First-principles data

We ran r2SCAN+D4 on the (0001) surface of Zr2SBr2 (space group P63/mmc) and found that its surface energy is 0.1 J m⁻².
When BeLi$_{2}$GeO$_{4}$ (space group I$\bar{4}$, no. 82) is calculated with r²SCAN, the E$_{f}$ is -2.4 eV atom⁻¹.
When KTl3Co8S8 (space group P4/mmm) is calculated with r²SCAN, the density is 6.12 g/cm3, the energy relative to competing phases is 45 meV atom⁻¹, the cohesive energy is 3.90 eV atom⁻¹ and the density of states at the Fermi energy is 0.40 per eV per atom.
When ordered Hg$_{0.25}$Cd$_{0.75}$Te (space group P$\bar{4}$3m, no. 215) is calculated with r2SCAN+rVV10, the atomic volume is 35 Å3/atom.
When chromium nitride (CrN) (space group P$\bar{6}$m2, no. 187) is calculated with r²SCAN, the largest atom-resolved magnetic moment is 1.79 μB, the μ$_{0M}$ is 0.00 T, the magnitude of the spin polarization at the Fermi level is 0.00 % and the energy change from FM to the most stable non-FM ordering is -78 meV per magnetic atom. Experimentally, CrN (phase not stated) has an ordered moment of 2.36 μB (for Cr, 4.2 K, low-temperature distorted phase, neutron diffraction).
We ran r2SCAN+U, by a search for non-collinear orders on copper manganese rhodium oxide (CuMnRh$_{2}$O$_{5}$) (space group P$\bar{6}$m2, no. 187) and found that its net magnetisation with non-collinear spins allowed is 0.00 μB per formula unit.
We ran r2SCAN+U on iron osmium oxide (FeOsO$_{4}$) (space group Pnc2, no. 30) and found that its atomic volume is 10 Å3/atom.
We ran r²SCAN on Mg2NiB2 (space group P4/mbm) and found that its net magnetic moment μ is 0.0 Bohr magnetons per atom.
When strontium cobalt palladium arsenide (Sr$_{2}$CoPdAs$_{2}$) (space group P$\bar{6}$m2, no. 187) is calculated with PBEsol, the largest atom-resolved magnetic moment is 1.08 μB, the μ$_{0M}$ is 0.00 T, the magnitude of the spin polarization at the Fermi level is 0.00 % and the energy change from FM to the most stable non-FM ordering is -4 meV per magnetic atom.
When strontium beryllium silicide (SrBeSi) (space group P6$_{3}$/mmc, no. 194) is calculated with r²SCAN, the E$_{f}$ is -0.3 eV atom⁻¹.
We ran r²SCAN on Rh2VO6 (space group P42/mnm) and found that its E$_{f}$ is -1.5 eV atom⁻¹.
When the (301) surface of FeAlRh2O6 (space group Pmma) is calculated with r2SCAN+U (remark: may be polar), the surface energy is 1.6 J m⁻².